Computed values

Formula & Symmetry & System & Method & Remark & Formation energy [eV] \\
\hline
ordered ZrSe$_{1.5}$Te$_{0.5}$ & #12 & neutral vacancy on the Te sublattice, 36-atom cell, from the pure elements & r2SCAN+rVV10 & - & 2.50 \\
VW & Pm-3m & neutral W vacancy, 32-atom cell, W-rich & WC & doubtful: it includes the strain energy of another functional's geometry & 3.98 \\
HfCr2Al5 & C2/m & neutral Hf-on-Al antisite (next to 8 Al and 4 Hf), 32-atom cell, from the pure elements & vdW-DF3-opt2 & doubtful: it includes the strain energy of another functional's geometry & 1.06 \\
intermetallic Sr$_2$PtZn$_7$ & #115 & neutral Xe at an interstitial site, 30-atom cell, from the pure elements & r2SCAN+SOC & doubtful: it includes the strain energy of another functional's geometry & 6.42 \\
Sr2ScAu4Ga3 & P-4m2 & neutral Au-on-Ga antisite (5-fold site), 30-atom cell, from the pure elements & HSE06 & doubtful: it includes the strain energy of another functional's geometry & 0.43 \\
intermetallic La$_8$AgGa$_2$ & #2 & neutral vacancy on the Ga sublattice, 33-atom cell, from the pure elements & r2SCAN & - & 1.83 \\
hexagonal Nb4InSiC2 & P-6m2 & neutral In vacancy defect (Vac(In)), 32 atoms per supercell, pure elements as reference & r2SCAN & - & 2.38 \\
InGa$_6$As$_3$Sb$_4$ & #44 & neutral vacancy on the As sublattice (site 1 of 3), 28-atom cell, from the pure elements & r2SCAN & - & 2.99 \\
barium strontium gold oxide (Ba$_4$SrAu$_2$O$_8$) & #139 & neutral Sr-on-Ba antisite, 30-atom cell, from the pure elements & HSE06 & doubtful: it includes the strain energy of another functional's geometry & -0.19 \\
In$_6$P$_2$As$_3$Sb & #25 & neutral vacancy on the In sublattice (site 4 of 4), 24-atom cell, from the pure elements & PBEsol & doubtful & 2.42 \\
Cs$_2$TeCl$_4$I$_2$ & #139 & neutral vacancy on the Cl sublattice, 36-atom cell, from the pure elements & PBEsol & - & 1.92 \\
ordered Ge$_{0.875}$Si$_{0.125}$ & #6 & neutral vacancy on the Ge sublattice (site 12 of 14), 64-atom cell, Ge-rich & HSE06 & doubtful: it includes the strain energy of another functional's geometry & 3.00 \\
TaW$_3$S$_3$Se$_5$ & #8 & neutral Ta-on-W antisite (next to 1 S and 5 Se), 24-atom cell, from the pure elements & PET-OMat-S (machine-learned potential) & doubtful: it includes the strain energy of another functional's geometry & -0.77 \\
SnGe$_{10}$Si & #156 & neutral vacancy on the Sn sublattice, 48-atom cell, from the pure elements & PET-OMAD-S (machine-learned potential) & - & 1.30 \\
Hg$_2$SO$_4$ (mercurous sulphate) & #13 & neutral vacancy on the S sublattice, 28-atom cell, from the pure elements & rev-vdW-DF2 & - & 7.97 \\
intermetallic SrMg$_2$ScAu$_4$ & #166 & neutral vacancy on the Mg sublattice, 32-atom cell, from the pure elements & HSE06 & doubtful: it includes the strain energy of another functional's geometry & 1.64 \\
Sc$_3$BC$_3$ & #123 & neutral vacancy on the C sublattice (next to 6 Sc), 28-atom cell, from the pure elements & r2SCAN & - & 0.97 \\
intermetallic TaMn$_4$Zn & #216 & neutral Mn-on-Zn antisite, 24-atom cell, from the pure elements & PBEsol & doubtful & -0.14 \\
AlBN2 & P-4m2 & neutral Al vacancy, 32-atom cell, from the pure elements & PBEsol & doubtful & 7.27 \\
ordered PtSSe$_{0.6}$Te$_{0.4}$ & #156 & neutral S-on-Pt antisite (site 3 of 5), 45-atom cell, from the pure elements & rVV10 & - & 1.85 \\
intermetallic MgAgZn$_2$ & #119 & neutral Zn-on-Ag antisite, 32-atom cell, from the pure elements & HSE06 & doubtful: it includes the strain energy of another functional's geometry & 0.34 \\
Hf5ZrTi2N4 & P1 & neutral Ti vacancy, 36-atom cell, from the pure elements & PET-OMAD-S (machine-learned potential) & - & 3.54 \\
In4AlP3As2 & Imm2 & neutral Al-on-As antisite, 30-atom cell, from the pure elements & LDA & doubtful: it includes the strain energy of another functional's geometry & 2.65 \\
indium aluminum phosphide (In$_5$AlP$_6$) & #25 & neutral Al-on-In antisite (site 3 of 3), 24-atom cell, from the pure elements & HSE06 & doubtful: it includes the strain energy of another functional's geometry & -0.66 \\
tetragonal MgAuCu2 & P4/mmm & neutral N interstitial defect (N(i)), 32 atoms per supercell, pure elements as reference & r2SCAN & - & 0.58 \\
Y2SnN & R-3m & neutral Sn vacancy, 28-atom cell, from the pure elements & PBEsol & - & 2.32 \\
calcium zinc germanide (CaZn$_4$Ge$_3$) & #123 & neutral O at an interstitial site, 32-atom cell, from the pure elements & r2SCAN & - & -0.47 \\
intermetallic Ir$_2$Cu$_3$Al$_5$ & #12 & neutral Ir interstitial, 30-atom cell, from the pure elements & PBEsol & - & -0.57 \\
Hf4PdCu & P4/mmm & neutral H interstitial, 54-atom cell, from the pure elements & PBEsol & - & -0.68 \\
vanadium carbide (V$_4$C$_3$) & #65 & neutral vacancy on the C sublattice (site 2 of 2), 28-atom cell, V-rich & WC & doubtful: it includes the strain energy of another functional's geometry & -0.54 \\
vanadium palladium sulfide (VPdS$_2$) & #187 & neutral vacancy on the vanadium sublattice, 36-atom cell, from the pure elements & r2SCAN & - & 4.50 \\
calcium silver nitride (Ca$_6$Ag$_{16}$N) & #229 & neutral Ca interstitial, 46-atom cell, from the pure elements & r2SCAN & - & 2.56 \\